Computed values

| crystal | case | method | remark | result |
|---|---|---|---|---|
| vacant O site in amorphous In–Ga oxide (In:Ga = 1:1) | 180-atom sample no. 8 | DD-PBE0 | a learned potential made the glass; not checked against measurements | long-range migration barrier from the lowest-energy site, charge state +2 1.72 eV |
| Zn on Sn's site in free-standing monolayer SnSe (puckered) | - | HSE06 | the defect holds the carrier little better than the perfect sheet does; one charge is never the lowest in HSE06 (negative U); such values missed their lab check | acceptor ionization energy (0/-) 1.67 eV; transition level ε(0/-) measured down from the CBM -0.07 eV; position of the 0/-1 defect transition level relative to E$_{vac}$ -3.10 eV |
| gas-phase dissociation BMe2(NCO)⁻ → BMe2 + NCO⁻ | - | ωB97M-V//ωB97X-D3(BJ) | not checked against measurements; the ion is at best metastable | energy of dissociation at 0 K 2.09 eV |
| Si$_{3}$N$_{4}$ (amorphous, rearranged, with NH$_{2}$ and NH) | one impact of a neutral 25 eV Ar atom, incident along the normal, on a line that passes 1.12 Å from N 4.2 Å below the top and 0.41 Å from Si 5.2 Å below the top, slab at 0 K, at the moment of the greatest force on the projectile | r²SCAN molecular dynamics | the total energy wasn't well conserved; one trajectory, not a mean; a learned potential made the glass | instantaneous projectile kinetic energy 13.27 eV |
| wurtzite AlN alloyed with Si at 8.33% of the metal sites and C at 8.33% of the non-metal sites | stress-free, one quasi-random Al44Si4C4N44 cell | LDA | the same calculation in r2SCAN+rVV10 missed its lab check | high-frequency dielectric constant perpendicular to the c axis 4.66; electronic contribution-only relative permittivity ε$_{∞}$,33, 3 ∥ c 4.90 |
| the gas-phase dissociation ZrCl4(OMe2) → ZrCl3(OMe2) + Cl | - | r²SCAN-D4//ωB97X-D3(BJ) | not checked against measurements | D_0 4.77 eV |
| vacancy-compensated antipolar Pbca-ZrO$_{2}$ (6.25 cation% Al, 6.25 cation% Ga, 3.12% of O sites vacant) | stress-free, one quasi-random Zr28Al2Ga2O62 cell | HSE06 on r²SCAN+rVV10 geometries | not checked against measurements; the polar phase is strongly distorted | E − E_Pca2_1 38.5 meV per formula unit |
| a-SiO$_{2}$ with 4.1 F atoms/nm² | etch step (*O)2SiF2 + CF2(g) → (*O)SiF2-CF2-*O (CF2 inserting into the Si-O back bond), at a site with one Si that starts bonded to F at 1.56, F at 1.58, O at 1.60 and O at 1.61 Å, whose 1.61 Å bond breaks, 1.45 nm² cell | transition-state theory on HSE06-D3(BJ)//r²SCAN+rVV10 | r2SCAN+rVV10 missed its lab check on barriers; one patch of a glass that a learned potential made; one site of one small amorphous model; the surface is metastable, as it has a lower form | log10 of the elementary-step rate per free surface site in s⁻¹ from the gas at p = 1 Torr and T = 25 °C -6.4; log10 of the elementary-step rate per free surface site in s⁻¹ from the gas at p = 1 Torr and T = 250 °C -3.3; log10 of the elementary-step rate per free surface site in s⁻¹ from the gas at p = 1 Torr and T = 600 °C -1.5; log10 of the rate constant in s⁻¹ for reaction from the adsorbed state at 25 °C 1.6; log10 of the rate constant in s⁻¹ for reaction from the adsorbed state at 250 °C 5.7 |
| non-crystalline In–Ga–Zn oxide with [In]:[Ga]:[Zn] = 3:1:2 | Ga atom (bonded to 4 O; 3.52 Å from the defect) at an O vacancy holding two H (charge +2; as one H on metal and a hydroxyl; the missing O was bonded to 4 In; nearest metals In at 2.0 Å, In at 2.2 Å, In at 2.3 Å, In at 2.5 Å and Ga at 3.5 Å) | LAK on r²SCAN geometries | such values missed their lab check; a learned potential made the glass; includes a lasting rearrangement of the glass | ⁷¹Ga C_Q 25.3 MHz |
| wurtzite Al$_{0.75}$Sc$_{0.25}$N alloyed with Zn at 2.08% of the metal sites and O at 2.08% of the non-metal sites | stress-free, one quasi-random Al35Sc12ZnN47O cell | PBEsol | not checked against measurements | lattice constant a 3.225 Å; c 5.006 Å |
| aluminum and fluorine co-doped monoclinic Hf$_{0.5}$Zr$_{0.5}$O$_{2}$ (P21/c) with cation-site and anion-site dopant fractions of 12.5% and 6.25% respectively | stress-free, one quasi-random Hf14Zr14Al4O60F4 cell | HSE06 on r²SCAN+rVV10 geometries | not checked against measurements; a more distorted form of the stress-free polar phase is lower | energy of the highest filled state with respect to the polar Pca2_1 phase's, with the anions as the alignment reference 0.02 eV; conduction-band-minimum shift from the polar Pca21 phase's value, anion-aligned -0.07 eV |
| reaction SnBrI(g) → SnBr(g) + I(g) | - | PBE0-D3(BJ)//ωB97X-D3(BJ) | not checked against measurements | D_0 2.73 eV |
| one added water molecule (whole or as two hydroxyls) in amorphous In-Ga-Zn oxide (In:Ga:Zn = 1:3:6) | at a site beside a void where it rests at charge 0 as two hydroxyls, with O bonded to Zn at 1.93 Å, Zn at 1.93 Å, and O bonded to Ga at 1.86 Å, Zn at 1.92 Å, Fermi level at the conduction band minimum, against water vapour | HISS | a learned potential made the glass; not checked against measurements, and a related check on crystals missed; without dispersion; one site in one model; includes a lasting rearrangement of the glass | E^f (q = 0) -2.01 eV |
| ZB gallium arsenide | P$_\text{Ga}$ defect, charge +1, 1 unpaired electron, no free-carrier scattering, 1e20 defects/cm³, 300 K, relaxation-time approximation | PBEsol (partly with r²SCAN force constants) + T-matrix and Boltzmann transport | the same calculation in r2SCAN missed its lab check on dopants that give free carriers; the defect's scattering is probably a little low; leaves out scattering by the defect's spin or reorientation; from a small supercell, whose images affect the defect strongly | frequency at which the cumulative κ$_{L}$ reaches 50% of its total 1.4 THz; phonon MFP Λ at κ$_{cum}$/κ$_{L}$ = 50% 98 nm |
| an extra O atom in amorphous TiN | in one cell, at the most stable site, with nearby atoms Ti 1.95, Ti 1.99, Ti 2.02, Ti 2.05 Å away, without zero-point energy | RPBE on rescaled r²SCAN geometries | not checked against measurements; a learned potential made the glass | energy of solution per solute atom at the most favorable site with respect to gas-phase triplet O$_{2}$ -3.97 eV |
| amorphous InGaZnO4 | O atom (bonded to 2 In and 2 Ga; 2.43 Å from the defect) at interstitial H (charge +1; as a hydroxyl; nearest metals Zn at 2.2 Å, Ga at 2.3 Å, In at 2.4 Å, In at 2.6 Å and Zn at 2.7 Å) | LAK on r²SCAN geometries | such values missed their lab check; a learned potential made the glass | ¹⁷O quadrupolar coupling constant C_Q 2.53 MHz |
| non-crystalline Si$_{4}$O$_{5}$N$_{2}$ | reaction Si-O + H2O → Si-OH + H-O of one molecule with one Si-O bond, at one 1.64 Å bond picked for a low transition state, with the attacked Si bonded to 3 O and 1 N, and the leaving O to 2 Si at an angle of 94° to the bond | r²SCAN+rVV10 | this method missed its lab check on reaction energies; a learned potential made the glass | Gibbs energy of reaction Δ$_{r}$G (25 °C, all partial pressures 1 bar) -0.32 eV; Gibbs energy of reaction Δ$_{r}$G (400 °C, all partial pressures 1 bar) 0.27 eV; Gibbs energy of reaction Δ$_{r}$G (900 °C, all partial pressures 1 bar) 1.00 eV |
| gas-phase reaction SiF3(iPr-amd) → SiF3 + iPr-amd | iPr-amd: N,N'-diisopropylacetamidinato | ωB97M-V//PBE0-D3(BJ) | not checked against measurements | bond-breaking enthalpy at 298 K 472.5 kJ mol⁻¹; Gibbs free energy change of the reaction at 298 K and 1 bar 412 kJ mol⁻¹; Gibbs free energy change of the reaction at 500 K and 1 bar 369 kJ mol⁻¹; Gibbs free energy change of the reaction at 700 K and 1 bar 327 kJ mol⁻¹ |
| otherwise H-saturated Si(110) surface | band of the Si-H stretch of SiH bonded to three Si (one mode per cell) at the reacting site before the step SbH3(g) → SbH2* + H* (at two bonded surface atoms (bare Si and bare Si)), 1.3 nm² cell | r²SCAN+rVV10 | - | ⟨d⟩ of the stretching bonds 1.493 Å; axial component of the bond's Cartesian interatomic force constant 16.0 eV/Å² |
| Bi/1H-MoSe$_{2}$ free-standing monolayer with one Se2 double vacancy, both Se atoms of a column removed (one Bi atom) | - | r²SCAN+rVV10 | not checked against measurements | trans-sheet penetration energy barrier measured from the as-landed position 2.47 eV |
| clean Ru(0001) | reaction HfCp(NMe2)3 → Hf(C5H5)(NMe2)2* + NMe2* (HfCp(NMe2)3 = (cyclopentadienyl)tris(dimethylamido)hafnium) at a full inhibitor layer of HCOOH (bound by HCOOH → CHO2* + ½ H2; 7.6 per nm²), less one molecule per cell,, 1.57 nm² cell | optB88-vdW//r²SCAN+rVV10 | not checked against measurements; the inhibitors move aside, over an unknown barrier | ΔE$_{r}$ for forming the adsorbed products from the non-interacting reactants -0.86 eV |
| otherwise H-covered Si(001)-2×1 | reaction PH2* + H* → PH* + H2(g) (elimination from an adsorbed fragment; the group's H leaves with the other site's H) at the two atoms of one dimer (Ge-PH2 and Ge-H), 2.36 nm² cell | transition-state theory on HSE06-D3(BJ)//r²SCAN+rVV10 | not checked against measurements; a spin crossing wasn't calculated | log10 of the rate constant in s⁻¹ at 400 °C -2.0; log10 of the rate constant in s⁻¹ at 600 °C 1.8; log10 of the rate constant in s⁻¹ at 800 °C 4.1; log10 of the rate constant in s⁻¹ at 1000 °C 5.7 |
| the reaction MoBr3* → MoBr2* + Br* on Si-terminated Mo3Si(110) | - | rev-vdW-DF2 | this method puts whole depositions too far uphill | surface reaction energy ΔE, each adsorbate in its own cell 0.01 eV |
| gas-phase reaction IrCl(CO)2 + H2 → IrH(CO)2 + HCl | - | PBE0-D3(BJ) | not checked against measurements; the saddle lies below the separated products; oxidative addition wasn't searched | single-step enthalpy barrier at 298 K from separated reactants 37.1 kJ mol⁻¹; entropy of the transition state relative to the separated reactants at 298 K and 1 bar, single step -107 J/(mol K) |